r²SCAN-D4/SMD//B3LYP-D4 predicts that the NH3-promoted aqueous hydrolysis of GeH3-H at the Ge-H bond (explicit solvation by 3 extra waters, 1 molar etchant, direct channel, not via an adduct) (remark: this method missed its lab check) has a free energy of the pre-reaction complex with respect to the isolated reactants at 25 °C of 27.6 kJ mol⁻¹, a free energy barrier measured from the isolated reactants at 25 °C for forming Ge–O and breaking Ge–H with H transfer of 127.7 kJ mol⁻¹ and a free energy of the product complex with respect to the isolated reactants at 25 °C of 18.5 kJ mol⁻¹.
r²SCAN+rVV10 gives the etch step *Zr + *OH + HF(g) + NH3(g) → *Zr-F + H2O(g) + NH3(g) (HF turning OH into H2O, with NH3 as the proton's relay) on hydroxylated ZrO2(-111) (monoclinic) bearing 2.3 terminal OH/nm², 2.3 bridging OH/nm² and 2.3 H2O/nm² (in-plane cell area of 1.33 nm²) a length of the newly formed Zr–F bond in the product of 2.00 Å.
HSE06 gives the Sc_Hf-C_O complex in monoclinic HfO2 (charge +1, spin 1, on the O site with 3 Hf at a mean 2.08 Å, about C1 symmetry, nucleus: C with 1 O at 1.32 Å, 1 Sc at 2.31 Å and 2 Hf at 2.45 to 2.46 Å, part of the defect and with the most spin) (remark: the ground state is unsure) an A_iso(¹³C) of 49.4 MHz, a ¹³C anisotropic hyperfine parameter b (A∥ = a + 2b) of -30.8 MHz, an atomic spin population (Voronoi partitioning) of 1.215 electrons, an atomic s spin population ρs (PAW sphere) of 0.035 electrons and a site-projected net spin of p character (PAW sphere) of 0.612 electrons.
HSE06 on r²SCAN geometries gives an O atom (bonded to 4 Zn at 1.91 to 2.24 Å) in a-In-Zn-O (cation ratio In:Zn = 1:5) (non-defective cell, melt-quench realization 4) (remark: such values missed their lab check; a learned potential made the glass) a ¹⁷O quadrupole coupling C_Q (eQV_zz/h) of 3.93 MHz.
PBEsol on r²SCAN geometries gives In diffusion by exchange with a vacancy in Ni2Al3 (No. 164) (substitutional on the Al site, paired with V_Al) (remark: not checked against measurements; the host rearranges differently round the pair and the lone vacancy; in the lowest pair an atom of Ni has filled the Al vacancy and left its own site empty) a binding energy of the solute–vacancy pair (positive values mean binding) of 0.57 eV.
harmonic transition-state theory on r²SCAN+rVV10//rev-vdW-DF2 predicts that the reaction Mo(CH2CHCHCH2)3* → Mo(CH2CHCHCH2)2(CH2CHCHCH)* + H* on Mo(110) precovered with 11.4 O per nm² (1.75 nm² cell) (remark: the same calculation in rev-vdW-DF2 missed its lab check on clean surfaces' barriers; the layer has a lower arrangement that the search missed; a lower path may have been missed; any barrier to entering the layer is left out; may be too fast, as any rise to the separated fragments isn't counted) has a log10 of the reactive sticking coefficient at 300 °C, neglecting site blocking by the layer of 0.0.
HSE06-D3(BJ)//r²SCAN+rVV10 gives a neutral Te atom on Si's site in strained Si(001)-2x1:H (−1.5% in-plane, negative for compression) (surface supercell of 2.29 nm²) (remark: r2SCAN+rVV10 missed its lab check; its electronic state is in doubt) an E_seg (layer 9 → layer 1), with that site's H released as ½ H2(g), negative if favorable of -1.61 eV.
ωB97X-D3(BJ) predicts that gaseous RuH(iPr-amd)(CO)2 (name: dicarbonyl(N,N'-diisopropylacetamidinato)hydridoruthenium) has a Hirshfeld charge on Ru of 0.34 e, a Hirshfeld charge on the terminal H atom bonded to the central Ru of -0.05 e, a Hirshfeld charge on the N,N'-diisopropylacetamidinato ligand of -0.14 e and a charge per CO ligand (Hirshfeld) of -0.08 e.
harmonic transition-state theory on rev-vdW-DF2 predicts that SiH2Cl2* → SiH2Cl* + Cl* on a NiSi(111) slab (Ni/Si-terminated) with a preadsorbed Cl coverage of 6.9 nm⁻² (A = 1.16 nm²) (remark: this method missed its lab check on clean surfaces' barriers; the layer rearranges into a higher form than its reference, and a lower one may exist) has a common logarithm of the rate constant of the back reaction in s⁻¹ per site, at 300 °C and unit coverages of 2.3.
DD-PBE0 on HSE06 geometries gives Al on Si's site next to P on Si's site in Si2N2O (Cmc21) (charge +1, spin 1/2, about C1 symmetry, nucleus: N with 2 Si at 1.76 to 1.77 Å and 1 Al at 1.92 Å, with the most spin) a ¹⁴N Fermi contact hyperfine constant of 26.6 MHz, a ¹⁴N anisotropic hyperfine constant b (A∥ = a + 2b) of 38.2 MHz, an e²Qq/h (¹⁴N) of 4.86 MHz and an atomic spin population (Voronoi partitioning) of 0.813 electrons.
binary-encounter-Bethe (BEB) theory on G0W0 levels//ωB97X-D3(BJ) predicts that gaseous PH(tBu) (name: (tert-butyl)hydridophosphorus) (remark: this method missed its lab check) has a maximum of the total ionization cross section σ_ion(E) for electron collisions of 16.1 Å².
rev-vdW-DF2 gives the loss of one F atom from adsorbed CF4 to the Co(0001) surface, leaving CF3* and F* a transition-state C–F bond length for the bond being broken of 2.03 Å, an imaginary frequency of the transition state (magnitude, rigid slab) of 255 1/cm, a Bader charge on the adsorbate in the transition state (net) of -0.47 e and a ZPE correction to Ea,fwd of -0.09 eV.
r²SCAN+rVV10 on r²SCAN geometries predicts that an extra Co atom in amorphous Na2Si2O5 (mean over cells' lowest sites) (remark: not checked against measurements; a learned potential made the glass) has a (+2/+1) level relative to the valence band maximum of 2.33 eV, a (+1/0) level relative to the valence band maximum of 3.44 eV and a (0/-1) level relative to the valence band maximum of 3.55 eV.
transition-state theory on r²SCAN+rVV10 gives the reaction Se-Se + CH3OH → Se-OCH3 + H-Se of one molecule with one Se-Se bond in vitreous GeSe2 (at one 2.38 Å bond picked for a low transition state, with the attacked Se bonded to 1 Ge and 1 Se, and the leaving Se to 1 Ge and 1 Se at an angle of 96° to the bond) (remark: not checked against measurements; a learned potential made the glass; a higher saddle may lie on the way; no tunnelling or back reaction) a log10(A/s⁻¹) at 25 °C (ZPE term included in A) of 14.2, a base-10 logarithm of the unimolecular rate constant in s⁻¹ for reaction of the pre-reactive complex at 400 °C of -2.4, a log10(A/s⁻¹) at 400 °C (ZPE term included in A) of 12.8, a base-10 logarithm of the unimolecular rate constant in s⁻¹ for reaction of the pre-reactive complex at 900 °C of 3.7 and a log10(A/s⁻¹) at 900 °C (ZPE term included in A) of 12.4.
r²SCAN+rVV10 predicts that a cluster of 3 Ru atoms on α-cristobalite SiO2(101) with 4.9 surface Cl per nm² (most stable structure located, not reacted with the substrate) (remark: this method missed its lab check; rests on an intact structure that is metastable against reacting with the surface) has an energy per atom relative to the bulk metal of 4.12 eV and an Eb/n relative to isolated gas-phase atoms (positive = bound) of 2.55 eV.
r²SCAN on HSE06 geometries predicts that Ga on Al's site next to a vacancy of O in θ-Al2O3 (C2/m) (charge -1, spin 1/2, on the Al site with 4 O at a mean 1.77 Å and the O site with 3 Al at a mean 1.79 Å, about C1 symmetry, nucleus: O with 4 Al at 1.79 to 2.03 Å, 2.03 Å from the atom with the most spin) (remark: in a test radical the isotropic part was over 25% off the all-electron value) has a ¹⁷O hyperfine coupling (Axx + Ayy + Azz)/3 of -66.3 MHz and a uniaxial hyperfine constant b of the oxygen-17 nucleus (A∥ = a + 2b) of -5.76 MHz.
r²SCAN gives an O atom (bonded to 2 Ga and 1 Zn; 2.83 Å from the defect) at interstitial H (charge -1; as H on metal; nearest metals Zn at 1.6 Å, Zn at 1.9 Å, Ga at 2.5 Å, Zn at 2.6 Å and Ga at 3.0 Å) in amorphous In-Ga-Zn oxide (In:Ga:Zn = 1:1:2) (remark: not checked against measurements; a learned potential made the glass; usually not the lowest form at this charge; without the cell's charged background, about 0.2 eV higher per unit of positive charge; with the core hole its sign may differ) an O 1s BE shift (initial state only) vs. mean O BE of the defect-free film of 0.19 eV and an initial-state O 1s core-level shift (CLS) from the same atom's binding energy in the pristine structure of -0.17 eV.
RPBE//rev-vdW-DF2 gives the reaction H2* → 2 H* on Al-terminated RuAl(100) precovered with 5.6 Cl per nm² (1.07 nm² cell) (remark: the search may have missed a lower arrangement of the layer) a forward barrier Ea,fwd, referenced to the adsorbed reactant of 1.08 eV, a reverse activation barrier from the separately adsorbed products of 1.48 eV, a transition-state level on the energy profile, with the gas-phase reactant as zero of 1.09 eV and a ΔETS relative to the clean surface (gas-phase reference for both) of 0.11 eV.
G0W0@ωB97X-D3(BJ)//ωB97X-D3(BJ) gives gaseous MgCp(CF3) (name: (cyclopentadienyl)(trifluoromethyl)magnesium) (remark: not checked against measurements) an EB of occupied level 8 (numbered from the HOMO, degenerate levels grouped) of 15.7 eV, an EB of occupied level 9 (numbered from the HOMO, degenerate levels grouped) of 17.8 eV, an EB of occupied level 10 (numbered from the HOMO, degenerate levels grouped) of 18.0 eV, an EB of occupied level 11 (numbered from the HOMO, degenerate levels grouped) of 18.5 eV, an EB of occupied level 12 (numbered from the HOMO, degenerate levels grouped) of 18.6 eV and an EB of occupied level 13 (numbered from the HOMO, degenerate levels grouped) of 22.1 eV.
PBEsol on r²SCAN geometries predicts that migration of the Rh interstitial in TaN (No. 187) (remark: not checked against measurements) has an activation energy for migration within the (001) plane of 2.42 eV, an upper bound on the barrier to 3D long-range migration, Em of 3.88 eV and a dissolution energy of Rh at the rate-limiting saddle point (reference: bulk rhodium) of 13.37 eV.
r²SCAN gives the O_i-S_Si complex in Si (total spin moment of 1 μB in the +1 charge state and 0 μB in the 0 charge state, with a metastable structure in the 0 charge state) (remark: such energies were too low in their lab check) a vertical PL energy, conduction band electron captured by the defect at q = +1 of 0.07 eV, a vertical photoionization energy for electron emission from charge state 0 of 0.17 eV, a vertical emission energy for radiative hole capture at charge state 0 of 0.60 eV and a Franck-Condon photoionization energy for hole release from charge +1 of 0.71 eV.
r²SCAN gives the N_O-Ge_Y complex in C-type Y2O3 (energetically preferred configuration in each charge state) (remark: not checked against measurements) a relaxation volume in charge state 0 of -9.3 Å^3, a lowest (most negative or least positive) strain derivative of the formation energy among defect orientations, (001) biaxial tension, q = 0 of 51 meV/%, an upper bound over defect orientations of the formation energy change per unit tensile biaxial strain in the (001) plane, defect charge 0 of 106 meV/%, a strain derivative of the defect formation energy for uniaxial stress along [110] (tensile strain positive), charge state 0, minimum over defect orientations of -5 meV/% and a rate of change of the formation energy with uniaxial-stress tensile strain along [110], q = 0, highest value over orientations of 46 meV/%.
r²SCAN gives an excess bromine atom in a-Ti37Al27C36 (in one cell, at the most stable site, with nearby atoms Al 2.51, Ti 2.62, Ti 2.66, Ti 2.74 Å away, without zero-point energy) (remark: not checked against measurements; the glass itself settled at a site, which makes this unsure; a most stable site has a host atom moved to another place, and a lower one may have been missed; a learned potential made the glass) a solution energy E_sol at the lowest-energy site (per atom, referenced to Br2 gas) of -0.14 eV.
HSE06-D3(BJ)//r²SCAN+rVV10 predicts that the reaction Hf(NMe2)3* + F* → Hf vacancy + HfF(NMe2)3(g) at a top Hf atom (originally bonded to 6 F) on amorphous HfOF2 (1.39 nm² cell) (remark: not checked against measurements; one site of one small amorphous model) has an E_des(etch product) of 3.37 eV.